First-principles data

Task: estimate the r2SCAN result for Sr3IrO6 (R-3) (at 600 K).
Answer: phonon frequency at which cumulative κ$_{lat}$ reaches 50% of the total 45 cm-1 and phonon frequency at which cumulative κ$_{lat}$ reaches 90% of the total 110 cm-1

Q: What does r2SCAN give for BaGa2SiS6 (P1) (at 600 K)?
A: The phonon frequency at which cumulative κ$_{lat}$ reaches 50% of the total is 34 cm-1 and the phonon frequency at which cumulative κ$_{lat}$ reaches 90% of the total is 181 cm-1.

Task: estimate the r2SCAN result for BaMg$_2$V$_2$O$_8$ (R-3) (at 600 K).
Answer: phonon frequency at which cumulative κ$_{lat}$ reaches 50% of the total 89 cm-1 and phonon frequency at which cumulative κ$_{lat}$ reaches 90% of the total 364 cm-1

Q: What does r²SCAN+rVV10 give for chalcopyrite CdSnP$_2$ (I-42d) (at 300 K)?
A: The phonon frequency at which cumulative κ$_{lat}$ reaches 50% of the total is 37 cm-1 and the phonon frequency at which cumulative κ$_{lat}$ reaches 90% of the total is 90 cm-1.

Q: What does r2SCAN give for GaNbO4 (P2/c) (at 300 K)?
A: The phonon frequency at which cumulative κ$_{lat}$ reaches 50% of the total is 85 cm-1 and the phonon frequency at which cumulative κ$_{lat}$ reaches 90% of the total is 281 cm-1.

Task: estimate the r2SCAN result for Li$_2$ZnGeO$_4$ (Pc) (at 300 K).
Answer: phonon frequency at which cumulative κ$_{lat}$ reaches 50% of the total 64 cm-1 and phonon frequency at which cumulative κ$_{lat}$ reaches 90% of the total 117 cm-1

Q: What does r²SCAN+rVV10 give for W$_2$Te$_3$Se (Pm) (at 300 K)?
A: The phonon frequency at which cumulative κ$_{lat}$ reaches 50% of the total is 43 cm-1 and the phonon frequency at which cumulative κ$_{lat}$ reaches 90% of the total is 89 cm-1.

Task: estimate the r2SCAN result for La$_3$CoGaS$_7$ (P6$_3$) (at 300 K).
Answer: phonon frequency at which cumulative κ$_{lat}$ reaches 50% of the total 34 cm-1 and phonon frequency at which cumulative κ$_{lat}$ reaches 90% of the total 75 cm-1

Task: estimate the r2SCAN result for Ca$_6$GaN$_5$ (P6$_3$/mcm) (at 600 K).
Answer: phonon frequency at which cumulative κ$_{lat}$ reaches 50% of the total 85 cm-1 and phonon frequency at which cumulative κ$_{lat}$ reaches 90% of the total 234 cm-1

Task: estimate the r2SCAN result for Sr$_2$CuCrO$_3$S (P4/nmm) (at 300 K).
Answer: phonon frequency at which cumulative κ$_{lat}$ reaches 50% of the total 62 cm-1 and phonon frequency at which cumulative κ$_{lat}$ reaches 90% of the total 360 cm-1

Q: What does r2SCAN give for chalcopyrite ZnSiN$_2$ (at 300 K)?
A: The phonon frequency at which cumulative κ$_{lat}$ reaches 50% of the total is 70 cm-1 and the phonon frequency at which cumulative κ$_{lat}$ reaches 90% of the total is 129 cm-1.

Task: estimate the r2SCAN result for MgInCr$_4$Se$_8$ (F-43m) (at 300 K).
Answer: phonon frequency at which cumulative κ$_{lat}$ reaches 50% of the total 43 cm-1 and phonon frequency at which cumulative κ$_{lat}$ reaches 90% of the total 95 cm-1